PBEsol run on Al2SiO5 [Pnnm], In substituting for Al (6-fold site), 1 in 8 finished: calculated max. energy gap near EF = 4.373 eV, calculated energy separation between the highest filled and lowest empty states = 4.373 eV [experimental value: undoped Al2SiO5 (andalusite, Pnnm): band gap 9.2 eV (300 K, normal-incidence specular reflectance)]
v2-sregTM run on Zr2I5Cl [Amm2] finished: calculated max. energy gap near EF = 0.777 eV, calculated energy separation between the highest filled and lowest empty states = 0.139 eV